Simulation summary

- reaction Ru(Me-amd)2(CO)2* → Ru(Me-amd)(CO)2* + Me-amd* on Ru(0001) precovered with 5.0 CH3 per nm², 1.59 nm² cell, Me-amd: N,N'-dimethylacetamidinate: r2SCAN+rVV10//rev-vdW-DF2 (remark: the same calculation in rev-vdW-DF2 missed its lab check on clean surfaces' barriers; any barrier to entering the layer is left out; DFT didn't follow the whole path) apparent activation barrier, referenced to the gas-phase reactant -2.07 eV
- HCOOH(ads) → HCO(ads) + OH(ads) on F-covered Mo(321), initial F coverage 10.8 atoms nm⁻², simulation cell of 1.11 nm² in the surface plane: optB88-vdW//rev-vdW-DF2 (remark: the same calculation in rev-vdW-DF2 missed its lab check on clean surfaces' barriers; any barrier to entering the layer is left out) apparent activation barrier, referenced to the gas-phase reactant -0.22 eV
- the reaction CH3CH2OH* → CH3CH2O* + H* on Ir(111) precovered with 2.9 CH2CHCH2 per nm², 1.03 nm² cell: optB88-vdW//rev-vdW-DF2 (remark: the same calculation in rev-vdW-DF2 missed its lab check on clean surfaces' barriers; any barrier to entering the layer is left out) apparent activation barrier, referenced to the gas-phase reactant 0.08 eV
- surface reaction Rh(MeNC(Me)NMe)(CO)$_2$(a) → Rh(CH$_3$NC(CH$_3$)NCH$_2$)(CO)$_2$(a) + H(a) on Rh(111) with a preadsorbed B density of 23.5 nm⁻², 1.57 nm² cell, Me-amd: N,N'-dimethylacetamidinate: optB88-vdW//rev-vdW-DF2 (remark: the same calculation in rev-vdW-DF2 missed its lab check on clean surfaces' barriers; the layer has a lower arrangement that the search missed; the surface itself rearranges; the search may have missed a lower arrangement of the layer) apparent activation barrier, referenced to the gas-phase reactant -2.25 eV
- the reaction Si2Cl6* → SiCl2SiCl3* + Cl* on Si-terminated C54-TiSi2(111) precovered with 3.3 (Cp) per nm², 1.82 nm² cell: RPBE//rev-vdW-DF2 (remark: the barrier may be too high, as the path starts above the reactants' lowest state; the barrier may be too low, as DFT didn't follow the whole path) apparent activation barrier, referenced to the gas-phase reactant 2.58 eV
- surface reaction MoBr$_4$(ad) → MoBr$_3$(ad) + Br(ad) on the Si termination of tetragonal MoSi$_2$(112) in the presence of preadsorbed Si (16.9 atoms per nm²), simulation cell of 1.24 nm² in the surface plane: optB88-vdW//rev-vdW-DF2 (remark: the same calculation in rev-vdW-DF2 missed its lab check on clean surfaces' barriers; the layer has a lower arrangement that the search missed; the saddle has no imaginary mode on a rigid slab; the surface itself rearranges; counts from the reactant's rearranged layer) apparent activation barrier, referenced to the gas-phase reactant -2.95 eV
- the reaction Ni(dmap)2* → Ni(dmap)* + dmap* on Ni/Si-terminated NiSi(111) precovered with 5.2 Cl per nm², 1.54 nm² cell, dmap: 1-dimethylamino-2-propoxide: RPBE//rev-vdW-DF2 (remark: the layer rearranges into a higher form than its reference, and a lower one may exist; the search may have missed a lower arrangement of the layer; a lower path may have been missed; the top lies below the separated reactants or products) apparent activation barrier, referenced to the gas-phase reactant 0.30 eV